| formula | symmetry | system | theory | computed band gap E<sub>g</sub> [eV] |
|---|---|---|---|---|
| Ti<sub>3</sub>SnO<sub>8</sub> | Immm, no. 71 | - | HSE | 3.42 |
| Ta2NbSe6H3 | Cm | - | DD-r2SCANH | 2.36 |
| SnGeSeTe | P2<sub>1</sub>/m, no. 11 | - | B3LYP | 1.13 |
| Mg2Zn2SeTe3 | P-4m2 | - | HSE | 2.53 |
| CsRbCa<sub>2</sub>Sb<sub>2</sub> | P4mm, no. 99 | - | HSE | 2.14 |
| Cd<sub>2</sub>Si<sub>2</sub>P<sub>3</sub>Sb | C2, no. 5 | - | r2SCAN+rVV10 | 1.09 |
| Mg<sub>2</sub>CdSe<sub>3</sub> | Cc, no. 9 | - | DD-PBE0 | 3.23 |
| Li<sub>2</sub>LaScTe<sub>4</sub> | P2/m, no. 10 | on the lattice of Li2LaYTe4 | r2SCAN+D3(BJ) | 1.27 |